First-principles data

1. Ru-Al compound RuAl (space group Pm3̄m), step running parallel to [011] on Al-terminated (100) terraces, unreconstructed, one layer high, from the vicinal (2 -1 1) surface with terraces 4.2 Å wide, third lowest-energy edge termination in PBEsol at midway chemical potentials, whose least coordinated atom is Ru with 8 neighbours, with 1 fewer Al atom per period than the crystal and its terraces would have: r2SCAN+rVV10 on rescaled PBEsol geometries (remark: this method missed its lab check; run without spin, though a magnetic state lies lower) step formation energy per period at chemical potentials midway between the elemental limits 2436 meV, formation energy per unit length of step edge (chemical potentials centered between the pure-element bounds) 577.8 meV/Å, step formation energy per period in the Ru-rich limit (μ_Ru of pure Ru) 1735 meV, step formation energy per period in the Al-rich limit (μ_Al of pure Al) 3136 meV
2. N on O's site in amorphous In2O3, at an O site originally bonded to In at 2.06 Å, In at 2.08 Å, In at 2.19 Å, In at 2.24 Å: DD-PBE0 (remark: a learned potential made the glass; not checked against measurements, and a related check on crystals missed; a single hole may be bound too weakly; one site in one model) charge-state transition level (+/0) under the CBM 0.61 eV, charge-state transition level (0/−) under the CBM 0.99 eV, charge-state transition level (+/0) referenced to the VBM 2.11 eV, charge-state transition level (0/−) referenced to the VBM 1.73 eV
3. the reaction Rh(acac)(CO)2(g) + 3 O2(g) → Rh(s) + 3 CO2(g) + 4 CO(g) + 7/2 H2(g), acac: acetylacetonate: optB88-vdW//rev-vdW-DF2 (remark: this method missed its lab check, putting depositions too far uphill) ΔE_el for the reaction -7.52 eV, reaction free energy ΔG(T = 200 °C, p_i = 1 bar for each gas) -12.46 eV, reaction free energy ΔG(T = 300 °C, p_i = 1 bar for each gas) -13.31 eV, reaction free energy ΔG(T = 400 °C, p_i = 1 bar for each gas) -14.17 eV
4. amorphous phase of In-Ga-Zn-O with 1:1:2 cation stoichiometry, O atom (neighbours Ga at 1.86 Å (which has 4 O), Zn at 1.93 Å (4 O), Zn at 1.98 Å (4 O), Zn at 2.27 Å (4 O); 2.73 Å from the defect) at an O vacancy (charge 0; the missing O was bonded to 1 Ga and 2 Zn; nearest metals Ga at 1.5 Å, Zn at 1.6 Å, Zn at 1.7 Å, Zn at 3.2 Å and Ga at 3.3 Å): r2SCAN with a full core hole (remark: such values missed their lab check; a learned potential made the glass) O K-edge onset energy relative to that of the same atom in the defect-free cell 0.11 eV, ΔE_centroid (O K-edge XAS, relative to the same atom without the defect) -0.08 eV
5. regular Hf-O bonding site near the all-amorphous interface of HfO₂ on In₂O₃, 1.5 Å into the amorphous HfO2 from interface 2, total charge 0, reaction: among the atoms of Hf-O + H2, a step that breaks In-O, In-O, In-O, In-O, In-O, O-Hf and H-H and forms In-O, In-O, In-O, In-O, In-O, In-O, In-O, O-H and O-H: HISS (remark: one path at one site in one model; a more direct path may be much lower; an end point may not be fully relaxed; may include a change elsewhere in the stack; more than one step, with one saddle converged; not checked against measurements) forward barrier height 1.33 eV
6. 4H-SiC (space group P63mc), S on C's site next to interstitial O, 4H polytype, charge 0, Cs symmetry, local vibrational mode: the 2nd highest of 2, in a phonon gap: r²SCAN (remark: its lab check passed, but had no case like this; the structure may be metastable in r2SCAN) harmonic ¹⁶O → ¹⁸O isotope shift for the defect O atom -9.8 cm^-1
7. ruthenium (0001) bearing a complete H adlayer in the fcc positions, N atom (bonded to 2 C and Zr; one of 3 alike) of intact adsorbed Zr(NMe2)4, θ = 0.99 nm⁻²: r2SCAN on r2SCAN+rVV10 geometries (remark: partly dissociated, with a bond stretched by over 18%; a bond of the surface opens) ground-state Bader charge of N -1.27 e, difference between the highest and lowest initial-state N 1s shifts of like atoms 0.35 eV
8. amorphous Si₂₈B₂₄N₅₄C₈H₁₀ cell representing SiBCN with 8 at.% H, reaction Si-N + HF → Si-F + H-N of one molecule with one Si-N bond, site-averaged over 2 representative bonds: r2SCAN+rVV10 (remark: barely checked against measurements; the glass is a bond-switching model; this glass's gap and easiest reactions may be those of defects; probably about 0.2 eV too low, to judge by coupled cluster on molecules; many such bonds gave no path; the molecule may have easier ways to react; at some sites the attacked bond doesn't fully break) transition state energy E_TS (referenced to the free gas and pristine glass) 0.82 eV, activation energy E_a from the lowest-energy pre-reaction state at the bond 1.03 eV
9. amorphous In-Ga-Zn oxide (In:Ga:Zn = 1:3:2), O atom (bonded to 2 Ga and 1 Zn; 2.84 Å from the defect) at an O vacancy holding one H (charge -1; as H on metal; the missing O was bonded to 3 Ga; nearest metals Ga at 1.4 Å, In at 2.1 Å, Zn at 2.4 Å, Ga at 3.3 Å and Ga at 3.4 Å): LAK on r2SCAN geometries (remark: such values missed their lab check; a learned potential made the glass; metals trap two of the electrons, and in HSE06 such forms are almost never as stable as charge +1) ¹⁷O QCC (C_Q) 4.91 MHz
10. monoclinic HfO2 (space group P21/c), Rh on Hf's site, net spin 1 μB at charge -2 and 0 μB at charge -3, in a metastable form at charge -3: HSE06 (remark: a lower electronic state was found; such energies were too low in their lab check) vertical electron photoionization energy of the defect in charge state -3 3.01 eV
11. (3-aminopropyl)triethoxysilane adsorbed on Mo(110), with half a layer of O in threefold hollows (2×1), coverage 0.55 × 10¹⁴ cm⁻², molecular state: vdW-DF2 (remark: not checked against measurements) electronic adsorption energy ΔE_ads, exothermic negative -1.73 eV
12. [Ce(C₂H₄NO₂)₂(H₂O)₅]⁺ in aqueous solution, tricapped trigonal prismatic, doublet, ligand bound by 2 amine N and 2 carboxyl O; ligand, in any protonation state: glycinate: B3LYP-D4/C-PCM with no outer waters distance from the most positive H to its bonded O atom 0.969 Å, vibrational ZPE 674.4 kJ mol⁻¹, CN(Ce) 9
13. heavily doped Si (Fd-3m) with In substituting for 0.463% of the host atoms (2.3×10²⁰ cm⁻³), periodically repeated neutral dopants, lattice constants fixed at the undoped r2SCAN values, no SOC: TASK on r2SCAN geometries (remark: the same calculation in HSE06 missed its lab check) calculated doping-induced change in the separation of the host-like conduction and valence band edges -0.073 eV
14. otherwise clean Si(001)-2×1 with one P atom in the nearest top site of the same kind that isn't bonded to the site, reaction H* + H* → H2(g) (recombinative desorption) at the two atoms of one dimer (Si-H and Si-H), 2.36 nm² supercell: transition-state theory on rev-vdW-DF2//r2SCAN+rVV10 (remark: r2SCAN+rVV10 missed its lab check on barriers) common logarithm of the reaction rate constant over the barrier (s⁻¹) at T = 400 °C -4.1, common logarithm of the reaction rate constant over the barrier (s⁻¹) at T = 600 °C -0.1, common logarithm of the reaction rate constant over the barrier (s⁻¹) at T = 800 °C 2.5, common logarithm of the reaction rate constant over the barrier (s⁻¹) at T = 1000 °C 4.2
15. amorphous phase of In-Ga-Zn-O with 2:1:2 cation stoichiometry, In atom (bonded to 6 O; 3.74 Å from the defect) at interstitial H (charge -1; as a hydroxyl; nearest metals Ga at 2.4 Å, Zn at 2.4 Å, Zn at 2.6 Å, Zn at 2.7 Å and Zn at 2.9 Å): LAK on r2SCAN geometries (remark: such values missed their lab check, which had only other elements; a learned potential made the glass; metals trap two of the electrons, and in HSE06 such forms are almost never as stable as charge +1; includes a lasting rearrangement of the glass) ¹¹⁵In NQCC (C_Q) 237 MHz
16. reaction SiCl* + H* → HCl* + Si* on Si-terminated MnP-type RhSi(011) (axes b < a < c): harmonic transition-state theory on r2SCAN+rVV10//rev-vdW-DF2 (remark: the same calculation in rev-vdW-DF2 missed its lab check on barriers) log10 k_fwd (s⁻¹ per site, unit coverages) at 200 °C -2.8, log10 k_fwd (s⁻¹ per site, unit coverages) at 300 °C 0.0, log10 k_fwd (s⁻¹ per site, unit coverages) at 400 °C 1.9, log10 of the reverse reaction rate per site in s⁻¹ at unit coverages and 300 °C 8.5
17. SiCl on Si-terminated tetragonal MoSi₂(112) with 4.8 preadsorbed Si atoms/nm², supercell area of 1.24 nm²: rev-vdW-DF2 (remark: this method missed its lab check on clean surfaces; the surface itself rearranges) change in E_ads with respect to the pristine surface (positive = less strongly bound) -0.45 eV
18. amorphous InGaZnO₄ quenched at 3 K/ps, Zn atom (bonded to 6 O; 3.46 Å from the defect) at an O vacancy (charge +2; the missing O was bonded to 2 In and 2 Ga; nearest metals Ga at 2.0 Å, Ga at 2.3 Å, In at 2.5 Å, In at 2.5 Å and Ga at 3.0 Å): HSE06 on r2SCAN geometries (remark: such values missed their lab check; a learned potential made the glass) ⁶⁷Zn quadrupole coupling C_Q (eQV_zz/h) 10.1 MHz
19. a single Ir adatom on Ni(111): transition-state theory on RPBE (remark: the same calculation in r2SCAN+rVV10 missed its lab check on barriers; only a scale, as the barrier is under 3 kT) single-path hopping rate in the most favorable direction at 25 °C 2.2e+11 s⁻¹, single-path hopping rate in the most favorable direction at 100 °C 3.4e+11 s⁻¹, single-path hopping rate in the most favorable direction at 250 °C 5.5e+11 s⁻¹, single-path hopping rate in the most favorable direction at 400 °C 7.3e+11 s⁻¹
20. AlN(101̄0) with all Al on-top sites singly occupied by OH and all N on-top sites by H, band of the bend of OH bonded to Al (mixed with the Al-O stretch of OH bonded to Al; 6 modes per cell), 0.9 nm² surface cell: r2SCAN+rVV10 (remark: not checked against measurements) integrated IR absorption intensity per cell, polarised along the surface normal 80 km/mol
21. amorphous oxide of In and Ga in the atomic ratio 1:1, O atom (neighbours In at 2.14 Å (which has 5 O), In at 2.19 Å (6 O), In at 2.23 Å (6 O), In at 2.26 Å (6 O); 2.36 Å from the defect) at an O vacancy (charge +2; the missing O was bonded to 2 In and 1 Ga; nearest metals In at 2.1 Å, Ga at 2.5 Å, In at 2.6 Å, In at 3.2 Å and In at 3.3 Å), broadening = 1 eV, energy calibrated to expt. ZnO peak: r2SCAN with a full core hole (remark: such values missed their lab check; a learned potential made the glass; includes a lasting rearrangement of the glass) photon energy at which the O K-edge absorption cross section first reaches 0.25 Mb 531.52 eV, center of gravity of the O K-edge absorption from 528 to 548 eV 538.20 eV, position of the 1st of 3 absorption peaks at the O K edge 533.6 eV, O K-edge NEXAFS peak energy (2nd peak out of 3) 537.8 eV, O K-edge absorption peak energy (3rd of 3 peaks) 539.6 eV
22. atomic F on bare m-ZrO₂ (1̄11), θ = 0.75 nm⁻²: RPBE-D3//r2SCAN+rVV10 (remark: not checked against measurements) electronic adsorption energy ΔE_ads, exothermic negative -2.74 eV, adsorption energy per half F₂ molecule consumed, free F₂ as reference -1.76 eV
23. SiClI₃* → SiI₃* + Cl* step on the Si-terminated PtSi(011) slab (axes b < a < c): optB88-vdW//rev-vdW-DF2 (remark: the same calculation in rev-vdW-DF2 missed its lab check; a pose with a barely broken bond is lower; the path may rise further; it probably has a faster way to split; only an estimate, as no saddle converged) barrier height from the adsorbed reactant to the transition state 0.07 eV
24. amorphous Al2O3 on SnO(001), O atom (bonded to 3 Al at 1.79 to 1.99 Å; 1.6 Å into the amorphous Al2O3 from the interface) in a stack: HSE06 ΔSCF on HSE06+D3(BJ) geometries (remark: atoms' shifts narrowly missed their lab check; one small model of the interface; includes this model's interface dipole) O 1s XPS peak shift toward higher binding energy from the average position inside the SnO 1.05 eV